We ran DFT-r2SCAN on AcMoN3 (C2/c, No. 15) and found that its calculated direct band gap with SOC is 2.40 eV.
When C6H18FeHgN4Sb2Se5 (P-1, No. 2) is calculated with r²SCAN+rVV10, the me* (15° from [1−10]) is 22 m_0.
We ran DFT-HSE06 on RaSrN4 (C2, No. 5) and found that its max abs(m) in N atomic spheres is 0.28 μ_B.
When La2ZrPd9 (P4/mmm) is calculated with DFT-r2SCAN, the La 5d partial density of states at the Fermi level per eV per La atom is 0.31, the La 4f partial density of states at the Fermi level per eV per La atom is 0.033, the Zr 4d partial density of states at the Fermi level per eV per Zr atom is 0.40 and the Pd 4d partial density of states at the Fermi level per eV per Pd atom is 0.041.
We ran r²SCAN+rVV10 on ordered Mg0.25Cd0.5Zn0.25Te (I-4, No. 82) and found that its me* (∥ ab) is 0.14 m_0 and its me* along c is 0.14 m_0.
When HfNi6Al (P4/mmm, No. 123) is calculated with DFT-r2SCAN, the DOS(EF) is 0.52 per eV per atom.
When Mg4NiRh5 (P4/mmm) is calculated with DFT-r2SCAN, the ħω_p (intraband, unscreened) is 5.67 eV, the minimum unscreened ħω_p over polarizations is 4.33 eV, the energy of the lowest-lying plasmon is 14.95 eV, the negative of the ratio of the real to the imaginary part of the permittivity at 633 nm is 0.43, the percentage of solar radiation absorbed by an opaque slab is 32 % and the daylight transmittance of a 10 nm film is 27 %.
When Nb5W4Rh (P4/mmm, No. 123) is calculated with DFT-r2SCAN, the compression modulus is 240 GPa.